{"compound": "C2HfNb", "space_group": "P4/mmm, no. 123", "system": "+1.6% biaxial strain parallel to (100), zero out-of-plane strain", "method": "PET-MAD-S 1.6 (machine-learned potential)", "remark": "without LO-TO splitting", "maximum zone-center phonon frequency (no LO-TO splitting) [1/cm]": 574}